| Crystal | Space group | Case | Theory | Result |
|---|---|---|---|---|
| Y2CS | R3m, no. 160 | -2.25% biaxial strain in the (11-20) plane, other dimensions held | DFT-r2SCAN | mean distance to the nearest neighbour 2.544 Å; shortest distance from S to its first shell of neighbours 2.787 Å; longest distance from S to its first shell of neighbours 2.826 Å |
| In5As3Sb2 | Imm2, no. 44 | - | DFT-r2SCAN | mean distance to the nearest neighbour 2.680 Å; lattice constant a 4.450 Å; lattice constant b 22.27 Å; lattice constant c 6.268 Å; mean distance from the In site to its 4 nearest neighbours 2.725 Å |
| Na3TaSSe3 | R3m, no. 160 | on the lattice of Ag3TaSSe3 | DFT-r2SCAN | mean distance to the nearest neighbour 2.418 Å; mean distance from the Na site to its 4 nearest neighbours 2.598 Å |
| Sn3TeSe8 | R-3m, no. 166 | +1.5% shear strain between [11-20] and [0001] | r2SCAN+D3(BJ) | mean distance to the nearest neighbour 2.723 Å; shortest distance from Sn to its first shell of neighbours 2.714 Å; longest distance from Sn to its first shell of neighbours 2.720 Å |
| PtRu | R-3m, no. 166 | on the lattice of PtCu | DFT-r2SCAN | mean distance to the nearest neighbour 2.640 Å; mean distance from the Ru site to its 12 nearest neighbours 2.681 Å |
| NiZnSi | Pmmm, no. 47 | on the lattice of NiZnGa | DFT-r2SCAN | mean distance to the nearest neighbour 2.430 Å; mean distance from the Si site to its 10 nearest neighbours 2.652 Å |
| V2W | I4/mmm, no. 139 | on the lattice of Ta2W | DFT-r2SCAN | mean distance to the nearest neighbour 2.780 Å; mean distance from the V site to its 14 nearest neighbours 3.012 Å |
| Cs2SeI4 | I4/mmm, no. 139 | on the lattice of Cs2TeI4 | DFT-HSE06 | mean distance to the nearest neighbour 3.155 Å; mean distance from the Se site to its 4 nearest neighbours 2.811 Å |
| FrRbAg2Te2 | P-3m1, no. 164 | +3.38% shear strain between [11-20] and [1-100] | DFT-HSE06 | mean distance to the nearest neighbour 3.151 Å; shortest distance from Rb to its first shell of neighbours 3.766 Å; longest distance from Rb to its first shell of neighbours 3.868 Å |
| VTe2 (vanadium ditelluride) | P-6m2, no. 187 | +2% biaxial strain in the (0001) plane, other dimensions held | r2SCAN+rVV10 | mean distance to the nearest neighbour 2.728 Å; shortest distance from V to its first shell of neighbours 2.727 Å; longest distance from V to its first shell of neighbours 2.730 Å |
| Ba2Au | P-3m1 | +1.5% shear strain between [11-20] and [0001] | DFT-r2SCAN | mean distance to the nearest neighbour 3.266 Å; shortest distance from Au to its first shell of neighbours 3.266 Å; longest distance from Au to its first shell of neighbours 3.273 Å |
| BaCa8As6 | R-3, no. 148 | on the lattice of BaSr8As6 | DFT-PBEsol | mean distance to the nearest neighbour 3.078 Å; mean distance from the Ca site to its first shell of neighbours 3.311 Å |
| SrCa2As2 | P-3m1, no. 164 | +2.4% biaxial strain in the (0001) plane, other dimensions held | DFT-r2SCAN | mean distance to the nearest neighbour 3.048 Å; shortest distance from Ca to its first shell of neighbours 2.958 Å; longest distance from Ca to its first shell of neighbours 3.075 Å |
| ScIn2Al | P4/mmm, no. 123 | on the lattice of YIn2Al | DFT-r2SCAN | mean distance to the nearest neighbour 3.166 Å; mean distance from the Sc site to its 12 nearest neighbours 3.182 Å |
| CsMg2Cd2P3 | P4mm, no. 99 | on the lattice of CsMg2Cd2As3 | DFT-r2SCAN | mean distance to the nearest neighbour 2.787 Å; mean distance from the P site to its first shell of neighbours 2.697 Å |
| Zr3MoIr2 | Cmmm, no. 65 | on the lattice of Ti3MoIr2 | DFT-r2SCAN | mean distance to the nearest neighbour 2.677 Å; mean distance from the Zr site to its 8 nearest neighbours 2.689 Å |
| MgLaCuP2 | P3m1, no. 156 | on the lattice of MgYCuP2 | DFT-r2SCAN | mean distance to the nearest neighbour 2.510 Å; mean distance from the La site to its 12 nearest neighbours 3.173 Å |
| RbRhTe2 | R-3m, no. 166 | on the lattice of KRhTe2 | DFT-r2SCAN | mean distance to the nearest neighbour 2.895 Å; mean distance from the Rb site to its 6 nearest neighbours 3.509 Å |
| TaW3CN3 | Pmm2, no. 25 | on the lattice of VW3CN3 | DFT-r2SCAN | mean distance to the nearest neighbour 2.155 Å; mean distance from the Ta site to its 6 nearest neighbours 2.167 Å |
| Ir2PtNiAl2 | P4mm, no. 99 | on the lattice of Co2PtNiAl2 | DFT-r2SCAN | mean distance to the nearest neighbour 2.433 Å; mean distance from the Ir site to its first shell of neighbours 2.618 Å |
| GeSiO4 | P2221 | on the lattice of SnSiO4 | DFT-HSE06 | mean distance to the nearest neighbour 1.665 Å; mean distance from the Ge site to its 4 nearest neighbours 1.741 Å |
| AgMnInTe3 | P1, no. 1 | +3% biaxial strain in the (100) plane, other dimensions held | DFT-r2SCAN | mean distance to the nearest neighbour 2.796 Å; shortest distance from Ag to its first shell of neighbours 2.832 Å; longest distance from Ag to its first shell of neighbours 2.904 Å |
| GaGeSbSe4 | R3m, no. 160 | on the lattice of ScGeSbSe4 | r2SCAN+rVV10 | mean distance to the nearest neighbour 2.660 Å; mean distance from the Ga site to its 6 nearest neighbours 2.670 Å |
| ZnSe (zinc selenide) | - | +5.4% shear strain between [110] and [001] | DFT-r2SCAN | mean distance to the nearest neighbour 2.434 Å; shortest distance from Zn to its first shell of neighbours 2.434 Å; longest distance from Zn to its first shell of neighbours 2.475 Å |
| Cu2SnSb | R3m, no. 160 | on the lattice of Au2SnSb | DFT-r2SCAN | mean distance to the nearest neighbour 2.683 Å; mean distance from the Cu site to its 7 nearest neighbours 2.861 Å |
| MgCdS2 | R3m, no. 160 | +1% uniaxial strain along [0001], other dimensions held | DFT-r2SCAN | mean distance to the nearest neighbour 2.481 Å; shortest distance from Mg to its first shell of neighbours 2.454 Å; longest distance from Mg to its first shell of neighbours 2.476 Å |
| Rb2SnTeO6 | R3 | on the lattice of K2SnTeO6 | DFT-r2SCAN | mean distance to the nearest neighbour 2.086 Å; mean distance from the Rb site to its 6 nearest neighbours 2.747 Å |
| LiRuP2O6 | R3 | - | DFT-PBEsol | mean distance to the nearest neighbour 1.655 Å; lattice constant a 5.280 Å; mean distance from the P site to its 6 nearest neighbours 2.335 Å |
| Mg2CoZn2Hg | C2/m, no. 12 | on the lattice of Mg2CoZn2Cu | DFT-r2SCAN | mean distance to the nearest neighbour 2.584 Å; mean distance from the Hg site to its 12 nearest neighbours 2.699 Å |
| Al5As2Sb3 | I-4m2, no. 119 | +2% biaxial strain in the (001) plane, other dimensions held | DFT-r2SCAN | mean distance to the nearest neighbour 2.601 Å; shortest distance from As to its first shell of neighbours 2.550 Å; longest distance from As to its first shell of neighbours 2.550 Å |
| Cd2InAl3O8 | R-3m, no. 166 | on the lattice of Zn2InAl3O8 | DFT-r2SCAN | mean distance to the nearest neighbour 1.922 Å; mean distance from the Cd site to its 4 nearest neighbours 2.069 Å |
| LuAt3 | Cmcm, no. 63 | on the lattice of LaAt3 | r2SCAN+D3(BJ) | mean distance to the nearest neighbour 3.219 Å; mean distance from the Lu site to its 8 nearest neighbours 3.339 Å |